DFT results

## triclinic Au2I8KU (space group P-1, #2)
r2SCAN+rVV10 results
abs(m_spin) on U (SOC): 1.46 μ_B

## orthorhombic GeSe3TeZr (space group Cmc21, #36)
r2SCAN+rVV10 results
bulk modulus divided by modulus of rigidity: 1.42
longitudinal wave velocity: 3.17 km s⁻¹
v_t: 1.91 km s⁻¹
Debye sound velocity v_D: 2.11 km s⁻¹
Debye temperature T_D: 213 K
lower limit of lattice thermal conductivity: 0.45 W/(m·K)

## orthorhombic Sc2SeSn (space group Pmmn, #59)
DFT-HSE06 results
calculated E_g: 0.00 eV

## hexagonal yttrium disilicide
DFT-r2SCAN results
hyperbolic bandwidth: 0.00 eV
mean imaginary dielectric constant ε₂ due to interband transitions at wavelengths of 800 to 2500 nm: 33